DFT results

1. orthorhombic ErCoGa [Pnma]: r2SCAN principal plasma energy ratio ħω_p,mid/ħω_p,max 0.81, planar-surface αs 45 %, T_vis (daylight, 10 nm thick film) 26 %, plasmonic FOM (−Re ε/Im ε) at 300 nm 0.03, optical reflectance for 300 nm light 43 %, difference in reflectivity between polarization directions at a wavelength of 300 nm 7 points
2. rhombohedral Cs6MgTl6Ge6 [R-3], (0001) surface: r2SCAN surface energy γ 0.19 J m-2
3. Ge2O3F2 [C2/c]: r2SCAN Fröhlich coupling constant for electrons 1.76, electron Fröhlich polaron binding energy E_pol 126.8 meV, phonon-renormalised electron mass (Fröhlich polaron) 0.469 m₀, Fröhlich polaron coupling constant αh of valence-band holes 7.19, mean LO-phonon energy ELO 71 meV, optical dielectric constant entering the Fröhlich polaron model 3.43
4. Cd2GaSbS2 [Cmc21]: HSE06 calculated minimum direct band gap 1.70 eV, calculated E_gap with SO coupling 1.61 eV
5. LiCd2 [P6222]: r2SCAN net spin moment 0.00 μB/atom
6. triclinic Cu2WO4 [P-1]: strained cells' levels (r²SCAN, without spin-orbit coupling) valence-band deformation potential 2.3 eV
7. Sc2CuZn [Fm-3m], (331) surface: r²SCAN+rVV10 vacuum work function 3.51 eV
8. orthorhombic Cu3TeSe2 [Imm2], spin-orbit: if heavy: Eliashberg theory (on r²SCAN's linear response, with PBEsol's spin-orbit correction) ξ0 (clean limit, r2SCAN + any SOC correction) 342 nm, r2SCAN Fermi-surface spread of the superconducting gap Δk, including any spin-orbit correction 30 %, λep⟨(ħω)²⟩ in r²SCAN, including any correction for spin–orbit coupling 103 meV²